NF3 on 1 ML Cl-capped Si(111) (one Cl atop each top Si), molecular adsorption, coverage 0.87 nm⁻²; RPBE-D3//r2SCAN+rVV10 (remark: not checked against measurements); adsorption energy (negative if bound): -0.07 eV
Sb solute atom at the [0001]-tilt Σ7 (21-30) symmetric GB in hexagonal close-packed Ru, solute concentration at the boundary of 1 atom/0.61 nm²; DFT (r2SCAN) (remark: only its sign was checked against measurements; the host has moments that may be an artifact); Rice-Wang change in the work of separation per solute atom (negative if embrittling) (solute left where the cleavage finds it): -1.09 eV; change in the work of separation per area (solute left where the cleavage finds it): -0.29 J/m²
ferroelectric Pca2_1 Hf0.5Zr0.5O2(001) film sandwiched between Ti-terminated TiN(111) electrodes under short-circuit conditions, thickness 8 cation planes, ordered alloy, NaCl-type TiN strained to the film, abrupt single-domain model, cubic fluorite as the polarization reference, top interface with 1/2 additional F per outermost cation, polarization down (away from the top); HSE06 band edges on the r2SCAN+rVV10 line-up (remark: this method missed its lab check); electron barrier (interface that the polarization points toward): 0.81 eV
wurtzite ZnO (P63mc), Ag-on-Zn substitution next to a Zn-site vacancy (Ag_Zn–V_Zn), q = +1, S = 1, approximate C1 symmetry; DD-PBE0 on HSE06 geometries (remark: the ground state is unsure); net spin on all the Ag atoms: 0.01 electrons; net spin on all the O atoms: 1.96 electrons; net spin on all the Zn atoms: 0.04 electrons
hydroxylated monoclinic HfO2(-111) with terminal and bridging OH densities of 2.3 and 2.3 nm⁻² respectively, band of the Hf-O stretch of OH bonded to two Hf (the lower in wavenumber of 2 such; one mode per cell) at the reacting site before the step O-H* + O-HfCl3* → (O)2HfCl2* + HCl (earlier: HfCl4 binds at O-H and loses Cl as HCl), 1.3 nm² surface cell; DFT (PBEsol) (remark: such values missed their lab check in r2SCAN+rVV10; less sure, as it couples to atoms that were held); harmonic wavenumber: 425 cm-1
antipolar Pbca phase of ZrO2 with Sc and Mo substituted on 6.25% and 3.12% of the cation sites, respectively, relaxed lattice parameters and positions (zero stress), one Zr29Sc2MoO64 SQS, no configurational averaging; r2SCAN+rVV10 (remark: not checked against measurements); energy relative to the polar Pca21 phase: -10.7 meV per formula unit
Si0.5Ge0.5(100)-(2×1) surface, each dimer atom capped by one F, etch step F2(g) → F (on a further Ge) + F (on its neighbour Si and the site's own Ge), with the surface's Si-Ge (the named bond) parted (the first reaction of F2 near the Ge-Si back bond of (*Si)2(*SiF)GeF), near the site: one Si atom starts bonded to Si at 2.35, Ge at 2.39, Ge at 2.40, Ge at 2.40 Å, 1.22 nm² cell; r2SCAN+rVV10 (remark: this method missed its lab check on barriers; another bond may react more easily; one random arrangement of the alloy); activation barrier (from the adsorbed state): 0.05 eV; transition-state energy (relative to the separated reactants): -0.22 eV; reverse barrier: 4.84 eV; overall barrier (largest rise from any state to a later one): 0.05 eV
bare Cu(111), N atom (bonded to 2 C and Si) of intact adsorbed (di-sec-butylamino)silane, coverage 1.14 per nm²; r2SCAN ΔSCF on r2SCAN+rVV10 geometries (remark: not checked against measurements); core-level N 1s binding-energy shift (relative to N bonded to 2 C and Si in gaseous SiH3(NsBu2), after adding the adsorbate-free surface's work function): -0.58 eV; initial-state part of the N 1s shift (relative to N bonded to 2 C and Si in gaseous SiH3(NsBu2), after adding the adsorbate-free surface's work function): 1.64 eV; final-state (screening) part of the N 1s shift (relative to N bonded to 2 C and Si in gaseous SiH3(NsBu2), after adding the adsorbate-free surface's work function): -2.22 eV
ZrSi2 (Cmcm), freestanding 1.91 nm (110) film, 32 atomic planes thick, silicon outermost on each side, initially 0.37 Å from the silicon plane beneath, conduction along [1-10] at 300 K; PBEsol + non-self-consistent spin-orbit coupling on rescaled r2SCAN geometries (remark: not checked against measurements); ballistic conductance per width (Fermi level shifted by -0.2 eV): 3.28 G₀/nm; ballistic conductance per width (Fermi level shifted by -0.1 eV): 4.04 G₀/nm; ballistic conductance per width (Fermi level shifted by +0.1 eV): 3.67 G₀/nm; ballistic conductance per width (Fermi level shifted by +0.2 eV): 4.07 G₀/nm
ordered Ga0.25Al0.75P (P-43m), Rh-on-Al substitution (Rh_Al), ordered alloy; DFT (r2SCAN) (remark: the spin is unsure); unpaired electrons (charge +2): 0.0; unpaired electrons (charge +1): 1; unpaired electrons (charge -1): 3; local moment on the Rh atom (charge +1, in its PAW sphere): 0.38 μB; local moment on the Rh atom (charge -1, in its PAW sphere): 1.35 μB
extra Ni atom in methyl-doped organosilicate glass (SiCOH) at one CH3 to three Si, net charge -1, Fermi energy at midgap, cell average over ground-state sites; DD-PBE0 on r2SCAN geometries (remark: not checked against measurements; the glass is a bond-switching model); solution energy (against a free Ni atom): 2.37 eV
gaseous CH2NHMe, name: methylaminomethyl radical; G0W0@ωB97X-D3(BJ)//ωB97X-D3(BJ) (remark: not checked against measurements); binding energy of occupied level 7 (counted from the highest, with levels of like energy grouped): 15.7 eV; binding energy of occupied level 8 (counted from the highest, with levels of like energy grouped): 17.2 eV; binding energy of occupied level 9 (counted from the highest, with levels of like energy grouped): 20.3 eV; binding energy of occupied level 10 (counted from the highest, with levels of like energy grouped): 20.9 eV; binding energy of occupied level 11 (counted from the highest, with levels of like energy grouped): 23.0 eV; binding energy of occupied level 12 (counted from the highest, with levels of like energy grouped): 28.7 eV
(111) face of TiN with NH filling all positions of the missing next nitrogen layer, Ti atom (in F3Ti; bonded to 3 F, and to N of the surface) of the adsorbed product of the step N-H* + TiF4 → N-TiF3* + HF, surface concentration Γ = 1.08 nm⁻²; PBEsol ΔSCF on r2SCAN+rVV10 geometries (remark: not checked against measurements; an idealized termination; the product may have lower forms; less sure for a transition metal in a compound); core-level Ti 2p3/2 binding-energy shift (relative to Ti bonded to 4 F in gaseous TiF4, after adding the adsorbate-free surface's work function): -8.18 eV
α-cristobalite SiO2(101) with 4.9 single silanols per nm², band of the rock of CH3 bonded to C (mixed with the skeletal bend at N bonded to two C and Hf; the 7th highest in wavenumber of 7 such; one mode per cell) at the reacting site after the step O-H* + Hf(NEt2)4 → O-Hf(NEt2)3* + HNEt2, 1.6 nm² cell; DFT (PBEsol) (remark: not checked against measurements; the product may have lower forms; less sure, as it couples to atoms that were held); infrared intensity (per cell, field normal to the surface): 0.1 km/mol
solution-phase equilibrium SO4²⁻ + [VO(H2O)5]²⁺ ⇌ [VO(SO4)(H2O)4]⁰ + H2O (solvent: water), ligand, in any protonation state: sulfate; r2SCAN-D4/SMD//B3LYP-D4 with 12 explicit outer waters (remark: the same calculation in ωB97M-V/SMD missed its lab check; the method's mean absolute error on like measurements is 2.9 log units; a structure keeps a stray imaginary mode); log10 of the binding constant at 25 °C: 4.2
SiH2Cl2 on AlN(10-10) with every surface Al bonded to one F and every surface N bonded to one H, molecular adsorption, coverage 1.08 nm⁻²; rev-vdW-DF2//r2SCAN+rVV10 (remark: not checked against measurements; at best metastable, as a reacted form is lower in r2SCAN+rVV10); adsorption energy (negative if bound): -0.41 eV
single Ga adatom on uncoated InP(110); transition-state theory on r2SCAN+rVV10 (remark: this method missed its lab check on barriers); rate per path of hopping in the second easiest direction (25 °C): 120000 s⁻¹; rate per path of hopping in the second easiest direction (100 °C): 3.4e+06 s⁻¹; rate per path of hopping in the second easiest direction (250 °C): 1.5e+08 s⁻¹; rate per path of hopping in the second easiest direction (400 °C): 1.2e+09 s⁻¹
a Se vacancy with added 2 F near the interface of amorphous Al2O3 on monolayer WSe2, 1.6 Å into the monolayer WSe2 from interface 1; HISS (remark: one site in one model; shallow levels aren't counted; the passivant doesn't stay bonded at the defect; includes a wider rearrangement of the stack); stable charge with the Fermi level at the VBM of monolayer WSe2: 0.00 e; stable charge with the Fermi level at the CBM of monolayer WSe2: -3 e
gaseous WF5(NH2), name: amidopentafluorotungsten; binary-encounter-Bethe (BEB) theory on G0W0 levels//ωB97X-D3(BJ) (remark: not checked against measurements); electron-impact ionization rate coefficient (Maxwellian electrons, kT = 2 eV): 5.3e-17 m³/s; electron-impact ionization rate coefficient (Maxwellian electrons, kT = 3 eV): 7.4e-16 m³/s; electron-impact ionization rate coefficient (Maxwellian electrons, kT = 5 eV): 7.5e-15 m³/s; electron-impact ionization rate coefficient (Maxwellian electrons, kT = 10 eV): 5.6e-14 m³/s
4H-SiC, Ti-on-Si substitution next to the O interstitial (Ti_Si–O_i), 4H polytype, charge -1, spin 1/2, on the quasi-cubic site of Si, about Cs symmetry, nucleus: Ti with 1 O at 1.95 Å and 4 C at 2.03 to 2.08 Å, part of the defect and with the most spin; hybrid DFT (HSE06) (remark: transition-metal guests' couplings missed their lab check; this charge is never the stable one; sensitive to the k-mesh; rough, as it's sensitive to the k-mesh; the orbital term is left out, and may be large); axial ⁴⁷Ti hyperfine coupling b (A∥ = a + 2b): -10.5 MHz
wurtzite GaN, Ca-on-Ga substitution next to a Ga-site vacancy (Ca_Ga–V_Ga), N↑ − N↓ equivalent to 1 μB at q = +1 and 0 μB at q = 0; DD-r2SCAN (remark: the same atoms are lower as another defect; such values missed their lab check); relaxation energy (charge +1, from the geometry of charge 0): 0.62 eV; Huang Rhys factor (charge +1, from the geometry of charge 0): 17; effective phonon energy (charge +1, along the +1/0 configuration coordinate): 32 meV; relaxation energy (charge 0, from the geometry of charge +1): 0.72 eV; Huang Rhys factor (charge 0, from the geometry of charge +1): 19; effective phonon energy (charge 0, along the +1/0 configuration coordinate): 33 meV
amorphous In-Zn-O with In:Zn = 1:1, In atom (bonded to 6 O; 3.92 Å from the defect) at interstitial H (charge -1; as H on metal; nearest metals In at 1.9 Å, In at 2.0 Å, In at 2.6 Å, In at 3.2 Å and In at 3.5 Å); DFT (r2SCAN) (remark: not checked against measurements; a learned potential made the glass; usually not the lowest form at this charge; without the cell's charged background, about 0.2 eV higher per unit of positive charge; with the core hole its sign may differ); initial-state In 1s binding-energy shift (relative to its element's mean in the defect-free film): -0.10 eV; initial-state In 1s binding-energy shift (relative to the same atom without the defect): -0.06 eV
Ni2Al3 (P-3m1), vacancy-mediated migration of W, replacing aluminum, with an aluminum-site vacancy as its partner; PBEsol on r2SCAN geometries (remark: not checked against measurements; activation energies built on it missed their lab check); migration barrier (within the (001) plane): 0.98 eV; upper bound on the migration barrier (in all three dimensions): 1.28 eV; top of the highest hop in which the guest moves (above the lowest guest-vacancy pair): 0.98 eV
gas-phase dissociation ScCl2(OtBu) → ScCl2 + OtBu; ωB97M-V//ωB97X-D3(BJ) (remark: not checked against measurements; unsure, as CCSD(T) disagrees); bond dissociation energy at 0 K: 5.12 eV
Al–N bond cleavage in AlF2(H2O)-NHAl(OH)2(H2O) (a cluster model of AlN) by HF2⁻ in aqueous solution, 3 additional explicit water molecules, 1 M etchant, pathway in which the metal first binds the incoming group; LC-ωPBE-D3(BJ)/SMD//B3LYP-D4 (remark: this method missed its lab check; the metal has fewer neighbors than in many solids, so may react far more easily than its film; the metal may hold too few waters; ωB97M-V's barriers on metals are below measured ones; forms with a further bridge, which can be much lower, were left out); Gibbs energy barrier at 25 °C (largest rise from the reactants or any minimum reached first): 37.6 kJ/mol; log10 of the Eyring rate per bond in s⁻¹ (25 °C, 1 mol/L of etchant): 6.2
gas-phase abstraction pathway from Al(C2H5)3 + NH2 to Al(C2H4)(C2H5)2 + NH3; transition-state theory with Eckart tunneling on ωB97M-V//ωB97X-D3(BJ) (remark: in ωB97M-V at 300 °C it's limited by collisions, so only an upper bound; overstated, as the saddle lies below the reactants); log10 of the reaction probability per collision (100 °C, high-pressure limit): 0.0; log10 of the reaction probability per collision (200 °C, high-pressure limit): 0.0; log10 of the reaction probability per collision (300 °C, high-pressure limit): 0.0; log10 of the reaction probability per collision (400 °C, high-pressure limit): 0.0
interstitial C near the interface of SiO2 on 4H-SiC(11-20), 0.7 Å into the amorphous SiO2 from interface 2, bonded to 1 C + 1 O at charge +2, bonded to 1 O + 2 Si at charge -2, Fermi level at the VBM of 4H-SiC, against graphite; DFT (r2SCAN) (remark: one site in one model; includes a wider rearrangement of the stack; not checked against measurements); formation energy (charge +1): 1.39 eV; formation energy (charge 0): 1.43 eV; formation energy (charge -1): 4.05 eV
ZnTe (F-43m), Al on Zn's site next to a vacancy of Te, charge +1, Cs symmetry, local vibrational mode: the highest of 4; DFT (r2SCAN) (remark: the structure may be metastable in r2SCAN); harmonic wavenumber: 280 cm-1; harmonic wavenumber (64-site cell, one k-point): 278 cm-1
rhombohedral BaTiO3 (R3m), N-on-O substitution (N_O); hybrid DFT (HSE06); distance from the N atom to its nearest neighbour, O (charge +2): 1.34 Å; displacement of the N atom from the lattice site (charge +2): 0.22 Å; distance from the N atom to its nearest neighbour, Ti (charge -1): 1.84 Å; displacement of the N atom from the lattice site (charge -1): 0.06 Å
amorphous Ga-Zn oxide (Ga:Zn = 5:1), Ga atom (bonded to 5 O at 1.87 to 2.18 Å), defect-free, quenched sample 4; LAK on r2SCAN geometries (remark: such values missed their lab check; a learned potential made the glass); quadrupole coupling C_Q of ⁷¹Ga: 22.2 MHz
amorphous In-Ga oxide (In:Ga = 1:5), O atom (of a hydroxyl; neighbours Ga at 1.84 Å (which has 4 O), In at 2.15 Å (6 O); H at 0.987 Å; 0.99 Å from the defect) at interstitial H (charge +1; as a hydroxyl; nearest metals Ga at 2.2 Å, Ga at 2.5 Å, In at 2.6 Å, Ga at 2.8 Å and Ga at 3.0 Å); r2SCAN with a full core hole (remark: such values missed their lab check; a learned potential made the glass); shift of the onset of the O K-edge absorption (relative to the same atom without the defect): 1.70 eV; shift of the centroid of the O K-edge absorption (relative to the same atom without the defect): 0.86 eV
reaction Ti(cyclo[CCHCHCHCH])(Cp)* → Ti(Cp)* + cyclo[CCHCHCHCH]* on Si/Ti-terminated C54-TiSi2(131) (axes a < b < c); r2SCAN+rVV10//rev-vdW-DF2 (remark: this method puts whole depositions too far uphill; an adsorbate's ring lies on the surface, and has nearly left its metal); reaction energy (each species adsorbed separately): -0.15 eV